Simulation summary

compound & system & theory & remark & defect segregation energy E_seg, referenced to the same defect in bulk silicon (negative if bound) [eV] \\
\hline
diffusion of the Ge interstitial or interstitialcy along the Σ5 (001) twist grain boundary in diamond-cubic Si & charge 0 & PBEsol & not checked against measurements & -1.37 \\